Calculated properties

Si(100)-(2×1):H with H–Si–Si–H dimers, C atom (in C2H2; bonded to H and C, and to Si of the surface; one of 2 alike) of reacted C2H2 (inserted into a surface Si-Si bond), adsorbed at an areal density of 0.85/nm² by r²SCAN on r²SCAN+rVV10 geometries (remark: other products may be lower) => Bader charge of C (ground state) -0.64 e
monoclinic HfO2 [No. 14], native Hf interstitial (Hf_i), charge +1, spin 1/2, about C1 symmetry, nucleus: Hf with 7 O at 2.11 to 2.47 Å and 2 Hf at 2.56 to 2.72 Å, part of the defect and with the most spin by HSE06 (remark: hardly checked against measurements for such a metal; the orbital term is left out, and may be large; the isotropic part lacks core polarization) => principal ¹⁷⁷Hf hyperfine value (smallest in size) 144 MHz, principal ¹⁷⁷Hf hyperfine value (middle in size) 147 MHz, principal ¹⁷⁷Hf hyperfine value (largest in size) 194 MHz
cubic Y2O3 [No. 206], interstitial Mg (Mg_i) by DD-RSH-CAM (remark: a lower state may be missing; this method missed its lab check on levels) => emission width at 300 K (hole capture at charge +1) 0.68 eV
V_O–N complex (2 N in place of 2 O next to the vacancy) near the a-SiO2/a-InGaZnO4 interface in model 2, distance from interface 1 into the amorphous InGaZnO4: 6.6 Å by HISS (remark: one site in one model; a nearby site is lower; a lower state of another sort isn't counted; a lower structure may be missing; includes a wider rearrangement of the stack; an unsure charge correction; not checked against measurements) => passivation reaction energy (negative if exothermic) exchanging atoms with N2 molecules and O2 molecules (Fermi level at mid-gap of amorphous InGaZnO4) 3.31 eV
interstitial O near the interface of HfO2/SiO2 on Si(001), 1.1 Å into the amorphous SiO2 from interface 1, the upper (001) face of Si against SiO2, bonded to 2 Si at charge 0, bonded to 2 Si at charge -2, Fermi level at the VBM of Si, against O2 molecules by r2SCAN (remark: one site in one model; the defect moves or rebonds away from this site; not converged with the cell's size; not checked against measurements) => formation energy (charge 0) -3.94 eV
slab model of the orthorhombic Pca21 Hf0.5Zr0.5O2 (010) surface (free-standing, 3 cation layers), P ∥ c, alternating Hf/Zr planes, unpassivated by r²SCAN+rVV10 (remark: the same calculation in HSE06 missed its lab check; it may have no barrier to the lower form; only metastable; the k-mesh can miss a band edge) => ionisation energy (from the bulk band edge, face with the higher vacuum level) 7.90 eV, ionisation energy (from the bulk band edge, face with the lower vacuum level) 7.76 eV
a-InGaZnO (In:Ga:Zn = 2:1:2), Zn atom (bonded to 5 O; 2.69 Å from the defect) at interstitial H (charge -1; as a hydroxyl; nearest metals Ga at 2.4 Å, Zn at 2.4 Å, Zn at 2.6 Å, Zn at 2.7 Å and Zn at 2.9 Å) by LAK on r²SCAN geometries (remark: such values missed their lab check; a learned potential made the glass; metals trap two of the electrons, and in HSE06 such forms are almost never as stable as charge +1; includes a lasting rearrangement of the glass) => quadrupole coupling C_Q of ⁶⁷Zn -20.2 MHz
Mo-site Re in free-standing 2H-MoTe2 single layer by r²SCAN+rVV10 (remark: such values missed their lab check) => transition level above valence band (+1/0) 0.67 eV, transition level below conduction band (+1/0) 0.50 eV, transition level relative to the vacuum level (+1/0) -4.41 eV, transition level above valence band (0/-1) 1.27 eV, transition level below conduction band (0/-1) -0.09 eV, transition level relative to the vacuum level (0/-1) -3.81 eV
the aqueous conversion of [In(NH2OH)3(H2O)3]³⁺ (octahedral, singlet, ligand bound by 3 O on N, protonated at amine N ×3) to [In(NH2OH)3(H2O)4]³⁺ (pentagonal bipyramidal, singlet, ligand bound by 3 O on N, protonated at amine N ×3), balanced by liquid water; ligand, in any protonation state: hydroxylamine by PBE0-D3(BJ)/SMD//B3LYP-D4 with no outer waters (remark: not checked against measurements) => standard Gibbs energy change at 25 °C 20.0 kJ/mol
gas-phase dissociation Et2S2 → CH3CH2SSCH2 + CH3, parent molecule: diethyl disulfide by CCSD(T)//ωB97X-D3(BJ) (remark: not checked against measurements) => bond dissociation energy at 0 K 3.57 eV
a-InGaZnO (In:Ga:Zn = 1:1:4), O atom (bonded to 1 In, 1 Ga and 2 Zn; 3.34 Å from the defect) at interstitial H (charge +1; as a hydroxyl; nearest metals Ga at 2.4 Å, Zn at 2.6 Å, In at 2.6 Å, Ga at 3.1 Å and Ga at 3.5 Å) by r2SCAN (remark: such values missed their lab check; a learned potential made the glass; the sign means little, as η is near 1) => quadrupole coupling C_Q of ¹⁷O -1.75 MHz, field-gradient asymmetry η 0.96
tetragonal Al3Ta [No. 139], D0_22 structure, 0.2 at.% excess Ta by RPBE + dilute-defect thermodynamics (remark: the same calculation in r2SCAN missed its lab check on diffusion in compounds) => effective activation energy at 300 °C of diffusion by the Al vacancy, formation plus migration (in the basal plane) 2.08 eV, effective activation energy at 300 °C of diffusion by the Al antisite-vacancy pair, formation plus migration (in the basal plane) 9.49 eV, effective activation energy at 300 °C of diffusion by the Ta antisite-vacancy pair, formation plus migration (in the basal plane) 2.16 eV, effective activation energy at 300 °C of diffusion by the Al interstitial, formation plus migration (in the basal plane) 5.25 eV, effective activation energy at 300 °C of diffusion by the Ta interstitial, formation plus migration (in the basal plane) 6.20 eV
quartz (SiO2) [No. 154], P-N pair (P_Si–N_O), charge -1, spin 1/2, about C1 symmetry, nucleus: N with 1 P at 1.56 Å and 1 Si at 1.63 Å, part of the defect, 1.56 Å from the atom with the most spin by r²SCAN on HSE06 geometries (remark: this charge is never the stable one) => quadrupole coupling eQVzz/h of ¹⁴N 2.20 MHz, net spin on the atom (in its Voronoi cell) 0.044 electrons
cubic SiC [No. 216], zirconium on a silicon site at a coherent twin boundary (CTB) on (111), rotational twin, charge state 0 by r2SCAN => Bader charge of Zr (on the site nearest the fault plane) 2.03 e, distance from Zr to its nearest atom (on the site nearest the fault plane) 2.103 Å, Bader charge of Zr (far from the fault) 2.02 e, distance from Zr to its nearest atom (far from the fault) 2.107 Å, relaxation volume (far from the fault) 10.9 Å³
w-GaN:La with La at 33.3% of cation sites, (0001) film, 0% biaxial strain, one Ga32La16N48 SQS by r2SCAN (remark: not checked against measurements) => lattice constant a 3.445 Å, lattice constant c 5.532 Å
InGaZnO4 (amorphous, low density, 5.53 g/cm³), O atom (bonded to 2 In and 1 Ga at 1.83 to 2.14 Å), pristine, quenched model 5 by r2SCAN (remark: such values missed their lab check; a learned potential made the glass) => quadrupole coupling C_Q of ¹⁷O 3.78 MHz, field-gradient asymmetry η 0.22
the reaction Si2Cl6* → SiCl2SiCl3* + Cl* on Si-terminated NiSi2(111) by RPBE//rev-vdW-DF2 (remark: the reactant is unbound in this method, so this means little) => activation barrier from the adsorbed reactant 1.09 eV
In-Ga-O in the amorphous phase (In:Ga at. ratio 3:1), Ga atom (neighbours O at 1.94, 1.95, 1.95 and 1.98 Å; H at 1.66 Å; nearest metal In at 2.96 Å; 1.66 Å from the defect) at an O vacancy holding two H (charge 0; as two H on metals; the missing O was bonded to 2 In and 2 Ga; nearest metals Ga at 2.1 Å, In at 2.1 Å, Ga at 2.2 Å, In at 2.5 Å and Ga at 3.3 Å) by r2SCAN (remark: such values missed their lab check; a learned potential made the glass) => quadrupole coupling C_Q of ⁷¹Ga 22.3 MHz, field-gradient asymmetry η 0.33
Ir(111)-(2×2) with 0.25 ML of O in fcc sites, surface O atom (bonded to 3 Ir, and to Zr of the adsorbate; 0.1 Å above the adsorbate-free surface's top heavy atom) beside intact adsorbed ZrCl4, adsorbed at an areal density of 0.98/nm² by r²SCAN ΔSCF on r²SCAN+rVV10 geometries (remark: its lab check passed, but had no case like this) => core-level O 1s binding energy (from the Fermi level, calibrated to one measured line) 530.43 eV
S-adsorbed Cu(110) (θ = 11.2 S/nm², initially adsorbate-free surface), lateral cell area of 0.72 nm² by r²SCAN+rVV10 (remark: a rebuilt layer, which a real surface needn't reach; from a provisional projection) => mean S-Cu ICOHP (added S bonded to 4 Cu) -2.05 eV, mean S-Cu bond order ICOBI (added S bonded to 4 Cu) 0.30
a-InGaZnO (In:Ga:Zn = 4:2:3), O atom (neighbours Zn at 1.93 Å (which has 4 O), Zn at 1.96 Å (5 O), In at 2.12 Å (5 O), Zn at 2.32 Å (5 O)), pristine, quenched model 4 by r²SCAN ΔSCF (remark: not checked against measurements; a learned potential made the glass) => core-level O 1s binding-energy shift (relative to its element's mean in the defect-free film) -0.66 eV
wurtzite GaN, H substitutional on N (H_N), charge state 0, off-center H resembling a vacancy-interstitial pair, defect density 1e20 cm⁻³ by HSE06 (partly with r²SCAN force constants) + T-matrix and Boltzmann transport (remark: the same calculation in r2SCAN missed its lab check; from a small supercell, whose images affect the defect strongly) => mean phonon-defect scattering rate from the mass change alone (1 THz) 0.0014 ns⁻¹, mean phonon-defect scattering rate from the mass change alone (1.5 THz) 0.0070 ns⁻¹, mean phonon-defect scattering rate from the mass change alone (2 THz) 0.021 ns⁻¹, mean phonon-defect scattering rate from the mass change alone (3 THz) 0.098 ns⁻¹, mean phonon-defect scattering rate from the mass change alone (4 THz) 0.32 ns⁻¹, mean phonon-defect scattering rate from the mass change alone (6 THz) 0.66 ns⁻¹
the gas-phase dissociative ionization e⁻ + SeH(SiH3) → SeH⁺ + SiH3 + 2 e⁻ by CCSD(T)//ωB97X-D3(BJ) (remark: not checked against measurements) => thermochemical threshold energy at 0 K 12.93 eV
polar orthorhombic (Pca21) HfO2 with Nd on 6.25% of the cation sites and compensating vacancies on 1.56% of the O sites, film orientation (001), biaxial strain +2%, alloy model: one Hf30Nd2O63 SQS, domain state: single, tensor axes: 1 = long axis, 3 = P direction from the fluorite reference by r2SCAN (remark: not checked against measurements) => piezoelectric constant d33,f of a clamped film (along its normal) -6.83 pm/V
the gas-phase reaction Ta(OH)5 → Ta(OH)4 + OH by a collision-limit estimate on ωB97M(2)//PBE0-D3(BJ) (remark: not checked against measurements) => log10 of an upper bound on the high-pressure rate constant in s⁻¹ (200 °C) -33.8, log10 of an upper bound on the high-pressure rate constant in s⁻¹ (300 °C) -24.7, log10 of an upper bound on the high-pressure rate constant in s⁻¹ (400 °C) -18.3
AlF3 (amorphous), reaction Al* + 3 F* + Sn(acac)2(g) → Al vacancy + AlF2(acac)(g) + SnF(acac)(g) at a top Al atom (originally bonded to 5 F), lateral cell area of 1.39 nm² by rev-vdW-DF2//r²SCAN+rVV10 (remark: r2SCAN+rVV10 missed its lab check on which materials etch; one site of one small amorphous model) => overall reaction energy per atom removed 2.39 eV
a-InGaZnO (In:Ga:Zn = 1:1:2), O atom (bonded to 1 In, 1 Ga and 2 Zn; 3.83 Å from the defect) at interstitial H (charge -1; as H on metal; nearest metals Zn at 1.7 Å, Zn at 1.9 Å, In at 2.2 Å, Zn at 2.7 Å and Ga at 3.5 Å) by r2SCAN (remark: such values missed their lab check; a learned potential made the glass; usually not the lowest form at this charge) => quadrupole coupling C_Q of ¹⁷O 2.98 MHz, field-gradient asymmetry η 0.60
Si36F8O68 model of FSG (SiOF) containing 7 atom % F, reaction Si-F + H2O → Si-OH + HF of one molecule with one Si-F bond, at one 1.59 Å Si–F bond selected for a low transition-state energy, attacked Si coordinated by 1 F and 3 O, leaving F by 1 Si by PBE0-D3(BJ) on r²SCAN+rVV10 geometries (remark: not checked against measurements; the glass is a bond-switching model) => energy of the molecule beside the bond before it reacts (relative to the free gas and the empty glass) -0.32 eV
SiHMe3 adsorbed on bare Ge(100), with buckled dimers (p(2×2)), molecular adsorbate, areal density 0.78 nm⁻² by HSE06-D3//r²SCAN+rVV10 (remark: the same calculation in r2SCAN+rVV10 missed its lab check) => adsorption energy (negative if bound) -0.88 eV
a free-standing (001) film of 5 cation layers cut from rutile (P42/mnm) TiO2, bare by one-shot HSE06 on r²SCAN+rVV10 orbitals and geometries (remark: not checked against measurements) => surface energy (mean of both faces) 1.74 J/m2
In dissolved interstitially in low-k organosilicate glass (SiCOH) with two CH3 groups for every three Si, EF = E_CBM − Eg/2 by PBEsol on r²SCAN geometries (remark: not checked against measurements; the glass is a bond-switching model) => most stable charge state 1 e
gas-phase dissociation ZnEt(OSiMe3)⁻ → Zn(OSiMe3)⁻ + C2H5 by ωB97M-V//ωB97X-D3(BJ) (remark: not checked against measurements; the ion is at best metastable) => dissociation energy at 0 K 1.03 eV